Simulation summary

crystal  symmetry  functional  result
HfTa$_{3}$V$_{8}$  P3m1  DFT (r2SCAN)  Hf-5d N(E$_{F}$) per eV per Hf atom 0.97; Ta-5d N(E$_{F}$) per eV per Ta atom 0.71; V-3d N(E$_{F}$) per eV per V atom 1.08
K3Cr4O12(PO4)  Cc  DFT (r2SCAN)  K 3p orbital occupancy per atom 6.0; mean energy of the filled potassium 3p states measured from the valence band edge -10.45 eV; Cr 3d orbital occupancy per atom 3.9; mean energy of the filled chromium 3d states measured from the valence band edge -3.35 eV; P 3p orbital occupancy per atom 1.0; mean energy of the filled phosphorus 3p states measured from the valence band edge -5.98 eV
Cs$_{2}$Np$_{3}$O$_{8}$(SeO$_{3}$)$_{2}$  P$\bar{1}$  DFT (r2SCAN)  Np-projected spin moment magnitude from a calculation with spin-orbit coupling 0.74 μB
Ba(OH)I·4H$_{2}$O  P$\bar{1}$  r²SCAN+rVV10  m*$_{DOS}$,h 7.7 mₑ; 300 K effective density of valence-band states N$_{V}$ 5.3e+20 cm⁻³; ΔE(VB1–VB2) 0.26 eV